compound, symmetry, case, functional, result
hexagonal FeCoSi, No. 194, -, GGA-PBEsol, density of states within about 0.2 eV of the Fermi energy 1.030 states/eV per atom; spin polarisation near the Fermi level -42.19 %; isotropic shear modulus μ (Hill approximation) 70.65 GPa; E_VRH 191.4 GPa; elastic stiffness coefficient c11 374.8 GPa; elastic stiffness coefficient c12 217.2 GPa
Nb8Sn3AuC4, Imm2, at 3 GPa, r2SCAN meta-GGA, unit-cell parameter a 3.204 Å; cell parameter along the b axis 27.81 Å; lattice constant c 5.535 Å; ρ_calc 9.055 g/cm^3; average distance from each atom to its closest neighbor 2.368 Å; d_min(C–first shell) 2.163 Å
monoclinic CoRu2PdGe4, No. 6, -, PET-OMat-S (machine-learned potential), "isotropic shear modulus μ (Hill approximation) 70.50 GPa; E_VRH 184.0 GPa; VRH Poisson's ratio 0.305; speed of sound (longitudinal, polycrystalline) 5.241 km/s; polycrystalline transverse sound velocity 2.778 km/s; θD from elastic constants 375.2 K"
Ti4ReCo, Cmmm, -, HISS+SOC, mean atomic volume 14.9 Å^3/atom
tetragonal Ti2Fe2In, No. 127, -, PBEsol+SOC, density of states within about 0.2 eV of the Fermi energy 0.909 states/eV per atom; maximum atom-resolved spin moment 1.520 μ_B; magnitude of the largest atomic orbital magnetic moment 0.053 μ_B
tetragonal CaAu2Sn7, No. 139, -, r²SCAN+SOC, density of states within about 0.2 eV of the Fermi energy 0.436 states/eV per atom
LaPt2Ga, P63/mmc, -, HSE06 hybrid DFT, theoretical E_gap 0.00 eV
monoclinic NbSn2Te3SSe2, No. 8, -, r²SCAN+D3(BJ), unit-cell parameter a 14.50 Å; cell parameter along the b axis 3.859 Å; lattice constant c 9.640 Å; ρ_calc 5.774 g/cm^3; average distance from each atom to its closest neighbor 2.695 Å; β angle of the conventional unit cell 105.6 deg
chalcopyrite copper aluminium diselenide, -, -, SevenNet-0 (machine-learned potential), isotropic shear modulus μ (Hill approximation) 22.32 GPa; E_VRH 59.97 GPa; elastic stiffness coefficient c11 82.27 GPa; elastic stiffness coefficient c12 53.38 GPa; elastic stiffness coefficient c13 54.61 GPa; elastic stiffness coefficient c33 85.12 GPa
orthorhombic C2N2S, No. 61, (100)-plane biaxial strain: +3%, RS-DDH, theoretical minimum direct energy gap 6.773 eV
ZnSnN2, P21/c, -, r²SCAN+D3(BJ), ρ_calc 6.281 g/cm^3; average distance from each atom to its closest neighbor 2.025 Å; unit-cell parameter a 5.703 Å; cell parameter along the b axis 6.697 Å; lattice constant c 5.874 Å; β angle of the conventional unit cell 90.97 deg
Ti2ZrMoS8, P2/m, -2.25% uniaxial strain along [100], TM, total magnetic moment per atom 0.07 Bohr magnetons per atom
triclinic C10H18Br2N4S2Sn, No. 2, -, rVV10, formation energy -0.22 eV atom⁻¹
monoclinic Hg2Be3Se3Te2, No. 8, -, GW (G0W0@r²SCAN), theoretical minimum direct energy gap 1.544 eV
tetragonal LaVO4, I41/amd, -, DD-r²SCANH, theoretical minimum direct energy gap 5.622 eV
triclinic C27H22N2O, No. 2, external pressure of 2 GPa, HSE06+D3(BJ), theoretical minimum direct energy gap 2.663 eV; hole effective mass (harmonic mean over directions) 1.964 mₑ